First-principles data

According to optPBE-vdW, TaPd2 [Immm] (+2.4% biaxial strain in the (001) plane) (remark: without LO-TO splitting) has a highest Γ-point phonon frequency of 198 cm⁻¹.